Calculated properties

According to SevenNet-l3i5 (machine-learned potential), quartz (O₂Si) (P3₂21) has an energy relative to the I4̄2d phase of 9.97 meV/atom.
At the PBE+rVV10L level, As₂GeZn (P4̄m2) shows an energy relative to the I4̄2d phase of 24.76 meV/atom.
According to PBE+D3(BJ), silver gallium sulfide (AgGaS₂) (R3m) has an energy relative to the I4̄2d phase of 111.0 meV/atom.
According to MS2, copper indium sulfide (CuInS₂) (R3m) (remark: doubtful: it includes the strain energy of another functional's geometry) has an energy relative to the I4̄2d phase of 41.07 meV/atom.
At the PBEsol level, CuGaSe2 (I41/amd) (remark: doubtful: it includes the strain energy of another functional's geometry) shows an energy relative to the I4̄2d phase of 187.5 meV/atom.
At the PET-OMAD-S (machine-learned potential) level, sodium sulfide (NaS₂) (P3̄m1) (remark: doubtful: it includes the strain energy of another functional's geometry) shows an energy relative to the I4̄2d phase of 771.5 meV/atom.